Task: estimate the r²SCAN+D3(BJ) result for the (11-20) face of hexagonal cadmium sulfide (CdS) in #194 (11.5-Å-thick slab) (remark: doubtful: it includes the strain energy of another functional's geometry).
Answer: γ_surf 0.75 J/m^2

Task: estimate the rSCAN result for the (10-10) face of trigonal ordered CuIn0.5Ga0.5O2 in #164 (13.6-Å-thick slab).
Answer: CBM depth below vacuum 4.51 eV